Computed values

Crystal  Case  Functional  Remark  Energy referenced to the wurtzite film [meV per formula unit]
planar-constrained hexagonal h-AlN with 16.7% of the cations replaced by Zn and 16.7% by Si  εxx = εyy = +1% referred to the wurtzite phase's (0001) plane, one SQS realization, Al₃₂Zn₈Si₈N₄₈  HSE06 on r2SCAN+rVV10 geometries  not checked against measurements  446.6
planar-constrained hexagonal h-AlN with 8.33% of the cations replaced by Ca and 8.33% by Hf  εxx = εyy = +3% referred to the wurtzite phase's (0001) plane, one SQS realization, Al₄₀Ca₄Hf₄N₄₈  HSE06 on r2SCAN+rVV10 geometries  not checked against measurements  180.8
planar-constrained hexagonal h-AlN with 8.33% of the cations replaced by Zn and 8.33% by Ti  εxx = εyy = -3% referred to the wurtzite phase's (0001) plane, one SQS realization, Al₄₀Zn₄Ti₄N₄₈  HSE06 on r2SCAN+rVV10 geometries  not checked against measurements  592.7
layered hexagonal (held flat) Al0.75Sc0.25N with Si on 6.25% of the cation sites and compensating vacancies on 2.08% of the cation sites  clamped to the wurtzite phase's (0001) plane at +3% biaxial strain, one quasi-random Al32Sc12Si3N48 cell  LDA  not checked against measurements  79.1
layered hexagonal (held flat) GaN with Zn on 8.33% of the cation sites and Zr on 8.33% of the cation sites  clamped to the wurtzite phase's (0001) plane at 0% biaxial strain, one quasi-random Ga40Zn4Zr4N48 cell  HSE06 on r2SCAN+rVV10 geometries  not checked against measurements  447.4
planar-constrained hexagonal h-GaN with 8.33% of the cations replaced by Zn and 8.33% by Hf  εxx = εyy = 0% referred to the wurtzite phase's (0001) plane, one SQS realization, Ga₄₀Zn₄Hf₄N₄₈  HSE06 on r2SCAN+rVV10 geometries  not checked against measurements  455.0
AlN, layered hexagonal, buckling suppressed by constraint, Zr dopant on 6.25% and compensating V_cation on 2.08% of cation sites  εxx = εyy = -1% referred to the wurtzite phase's (0001) plane, one SQS realization, Al₄₄Zr₃N₄₈  LDA  not checked against measurements  365.8
planar-constrained hexagonal h-AlN with 16.7% of the cations replaced by Mg and 16.7% by Si  εxx = εyy = -1% referred to the wurtzite phase's (0001) plane, one SQS realization, Al₃₂Mg₈Si₈N₄₈  HSE06 on r2SCAN+rVV10 geometries  not checked against measurements  503.1